[Cd(OH)₃(H₂O)]- (solvent: water), distorted tetrahedral, singlet / ωB97M-V/SMD//B3LYP-D4 with no outer waters / IAO net charge q(Cd): 1.52 e / mean IAO fragment charge per hydroxido ligand: -0.85 e / sum of IAO atomic charges over the coordinated water molecule: 0.03 e / IAO charge on the most positive H: 0.423 e
[CdCl₃(H₂O)₃]- (solvent: water), distorted octahedral, singlet / ωB97M-V/SMD//B3LYP-D4 with no outer waters / IAO net charge q(Cd): 1.46 e / average net charge per Cl ligand from IAO population analysis: -0.84 e / mean IAO charge of the aqua ligands: 0.02 e / IAO charge on the most positive H: 0.417 e
[Cd(NH₂OH)₂(H₂O)₅]2+ cation in aqueous media, distorted pentagonal bipyramidal, singlet, ligand bound by 1 O on N and 1 amine N, protonated at O on N and amine N; ligand, in any protonation state: hydroxylamine / ωB97M-V/SMD//B3LYP-D4 with no outer waters / IAO net charge q(Cd): 1.57 e / average IAO charge per NH₂OH ligand: 0.09 e / mean IAO charge of the aqua ligands: 0.05 e / IAO charge on the most positive H: 0.433 e